monoclinic CaP₄O₁₁ (P2₁/c) | DFT (r2SCAN) | band gap pressure coefficient: 85.6 meV/GPa | calculated hydrostatic deformation potential of the gap (dE_g/dlnV): -2.36 eV | bulk modulus under hydrostatic loading: 27.5 GPa